## MgCd3O4 [Pmmm], +1.5% biaxial strain in the (001) plane
AM05 results
theoretical band gap: 0.00 eV

## CoAgRu<sub>6</sub> [P2/m, no. 10]
MS0 results
remark: doubtful: it includes the strain energy of another functional's geometry
energy of formation: 0.23 eV per atom

## SnCl<sub>2</sub>O<sub>3</sub>S<sub>2</sub> [P3<sub>1</sub>21, no. 152]
TM results
hole mass (harmonic mean over directions): 1.172 m_e

## C6H4BrNO [P21]
GW (G₀W₀@r²SCAN) results
theoretical smallest direct gap: 2.204 eV

## CaTiCl<sub>6</sub> [R-3m, no. 166]
r²SCAN results
theoretical band gap: 2.34 eV

## AlGa<sub>3</sub>Sn<sub>4</sub>S<sub>4</sub> [Pm, no. 6], at 3 GPa
rVV10 results
remark: doubtful: the cells may differ in a second way, such as a distortion that only some of them made, so their differences needn't come from the stated change
volume: 23.4 Å³ per atom

## C<sub>20</sub>H<sub>8</sub>F<sub>2</sub>Mn<sub>2</sub>O<sub>8</sub>S<sub>2</sub> [P-1, no. 2]
r²SCAN+rVV10 results
remark: doubtful
mean electron mass: 7.19 electron masses

## MgVN<sub>2</sub> [R-3m, no. 166], magnetic ordering: ferromagnetic
r²SCAN results
remark: doubtful
energy of formation: -1.17 eV per atom